First-principles data

Compound & Symmetry & System & Functional & Remark & Result \\
\hline
TaAs$_2$ (tantalum diarsenide) & P6$_2$22 & - & r2SCAN meta-GGA & - & density of states N(E) averaged over approximately E$_F$ ± 0.4 eV 0.499 states/eV per atom; frequency of the highest optical mode at Γ in the computed cell 211.0 cm-1 \\
La4Se3S3 & Pmc21 & - & HSE06 hybrid DFT & - & frequency of the highest optical mode at Γ in the computed cell 281.6 cm-1; enthalpy of mixing ΔH$_{mix}$ from the Pnma end members La$_2$S$_3$ and La$_2$Se$_3$ 12.47 meV per atom \\
Cd3Hg3S4Te2 & P3m1 & - & Stillinger-Weber (force field) & - & atomic volume 28 Å3/atom \\
Zr2TiNbN4 & I4/mmm & - & r2SCAN meta-GGA & - & formation energy -1.7 eV/atom \\
VRu2Si & Fm-3m & - & r²SCAN-L & not the ground state & atomic volume 13 Å3/atom \\
Bi$_3$YO$_4$Se$_2$ & Amm2 & ε$_{biax}$ = -0.5% in the (001) plane & r2SCAN meta-GGA & - & a-axis lattice constant 5.447 Å; unit cell dimension b 5.447 Å; c 12.28 Å; D$_{calc}$ 8.548 g/cc; mean nearest-neighbour distance 2.459 Å; shortest Se nearest-neighbour distance 3.180 Å \\
HgCdSSe & R3m & - & DFT (PBEsol) & - & elastic tensor component C$_{44}$ 13.30 GPa; Poisson's ratio ν$_H$ in the Hill approximation 0.373; polycrystalline P-wave velocity 3.403 km s⁻¹; transverse wave speed c$_T$ in a polycrystalline solid 1.534 km s⁻¹; θ$_D$ from elastic constants 172.2 K \\
AlScGe2O7 & C2 & - & r2SCAN meta-GGA & - & theoretical electronic band gap 4.7 eV \\
SnTiTe$_4$ & I-4 & - & r2SCAN meta-GGA & doubtful & lattice thermal conductivity κ$_⊥$ (normal to c) at 300 K 0.462 W/(m K) \\
GaIn$_3$ & I4/mmm & - & r2SCAN meta-GGA & - & atomic volume 24 Å3/atom \\
Pt3TeSSe4 & P3m1 & +2% biaxial strain in the (0001) plane, other dimensions held & rVV10 & - & theoretical electronic band gap 0.0 eV \\
In$_2$SrBa$_2$As$_4$ & C2/m & - & PET-MAD-S 1.6 (machine-learned potential) & - & bulk elastic modulus 38 GPa \\